Relaxed structures from a DFT study of the reaction PH3(g) → PH2* + H* (dissociative adsorption; PH2 goes to the Si atom and H to the C atom) at the two atoms of one dimer (bare Si and bare C) on clean Si(001)-2×1

They can include metastable forms and reference structures, such as a clean host or a free molecule. Learned potentials proposed many of the starting structures, and made any amorphous part.

A slab (CH35PSi111), relaxed in r2SCAN+rVV10 with the first 64 atoms held:
148
Lattice="15.3748 0 0 0 15.3748 0 0 0 25" pbc="T T F"
H 1.922 0.789 6
H 5.766 0.789 6
H 9.609 0.789 6
H 13.453 0.789 6
H 1.922 3.055 6
H 5.766 3.055 6
H 9.609 3.055 6
H 13.453 3.055 6
H 1.922 4.633 6
H 5.766 4.633 6
H 9.609 4.633 6
H 13.453 4.633 6
H 1.922 6.899 6
H 5.766 6.899 6
H 9.609 6.899 6
H 13.453 6.899 6
H 1.922 8.476 6
H 5.766 8.476 6
H 9.609 8.476 6
H 13.453 8.476 6
H 1.922 10.742 6
H 5.766 10.742 6
H 9.609 10.742 6
H 13.453 10.742 6
H 1.922 12.32 6
H 5.766 12.32 6
H 9.609 12.32 6
H 13.453 12.32 6
H 1.922 14.586 6
H 5.766 14.586 6
H 9.609 14.586 6
H 13.453 14.586 6
Si 1.922 1.922 6.968
Si 5.766 1.922 6.968
Si 9.609 1.922 6.968
Si 13.453 1.922 6.968
Si 1.922 5.766 6.968
Si 5.766 5.766 6.968
Si 9.609 5.766 6.968
Si 13.453 5.766 6.968
Si 1.922 9.609 6.968
Si 5.766 9.609 6.968
Si 9.609 9.609 6.968
Si 13.453 9.609 6.968
Si 1.922 13.453 6.968
Si 5.766 13.453 6.968
Si 9.609 13.453 6.968
Si 13.453 13.453 6.968
Si 0 1.922 8.327
Si 3.844 1.922 8.327
Si 7.687 1.922 8.327
Si 11.531 1.922 8.327
Si 0 5.766 8.327
Si 3.844 5.766 8.327
Si 7.687 5.766 8.327
Si 11.531 5.766 8.327
Si 0 9.609 8.327
Si 3.844 9.609 8.327
Si 7.687 9.609 8.327
Si 11.531 9.609 8.327
Si 0 13.453 8.327
Si 3.844 13.453 8.327
Si 7.687 13.453 8.327
Si 11.531 13.453 8.327
Si 3.889 0.001 9.684
Si 7.654 0.002 9.689
Si 3.889 3.845 9.688
Si 7.646 3.838 9.683
Si 11.579 3.843 9.671
Si 15.329 3.85 9.688
Si 3.881 7.686 9.677
Si 7.644 7.685 9.663
Si 11.57 7.688 9.68
Si 15.341 7.69 9.677
Si 3.871 11.532 9.7
Si 7.647 11.537 9.685
Si 11.579 11.534 9.677
Si 15.314 11.525 9.69
Si 11.563 15.37 9.695
Si 15.333 15.372 9.693
Si 1.92 3.846 10.938
Si 9.622 3.793 10.914
Si 1.925 7.695 10.941
Si 9.593 7.672 10.914
Si 9.621 11.576 10.923
Si 1.928 15.369 10.943
Si 1.893 11.529 10.953
Si 9.606 15.369 10.968
Si 5.773 0.009 11.143
Si 13.442 3.869 11.149
Si 5.77 7.682 11.118
Si 13.467 7.694 11.13
Si 5.774 3.842 11.159
Si 5.769 11.54 11.156
Si 13.435 11.506 11.167
Si 13.446 15.368 11.158
Si 9.651 5.724 12.188
Si 9.647 9.631 12.176
Si 1.99 1.922 12.26
Si 9.64 1.911 12.28
Si 1.981 5.77 12.26
Si 1.92 9.607 12.284
Si 1.929 13.452 12.281
Si 9.627 13.453 12.305
Si 13.421 1.942 12.539
Si 5.762 9.591 12.531
Si 5.772 1.92 12.574
Si 5.746 5.787 12.552
Si 13.383 5.803 12.563
Si 13.416 9.569 12.59
Si 13.454 13.435 12.567
Si 5.787 13.466 12.565
Si 7.834 5.75 13.706
Si 7.832 9.626 13.712
Si 7.839 1.837 13.771
Si 0.097 1.924 13.76
Si 3.736 1.91 13.824
Si 11.43 2.112 13.844
Si 0.083 5.785 13.76
Si 3.726 5.789 13.825
Si 11.319 5.946 13.808
Si 11.329 9.403 13.786
Si 3.751 9.499 13.808
Si 0.095 9.715 13.823
Si 0.111 13.332 13.823
Si 11.442 13.305 13.842
Si 3.755 13.563 13.808
Si 7.807 13.591 13.849
C 10.71 7.681 14.294
Si 8.922 7.687 14.415
Si 1.159 3.858 14.524
Si 1.088 7.737 14.541
Si 2.877 11.531 14.537
Si 8.762 11.591 14.542
Si 1.073 15.329 14.536
Si 10.586 0.023 14.555
Si 8.635 3.822 14.777
Si 3.278 0.03 15.234
Si 3.357 3.849 15.177
Si 10.955 11.37 15.193
Si 8.358 0.045 15.25
Si 10.97 4.012 15.288
Si 3.294 7.663 15.25
Si 0.653 11.523 15.268
H 6.105 3.807 16.695
P 7.518 3.815 16.776
H 7.783 2.698 17.589
H 7.769 4.887 17.653
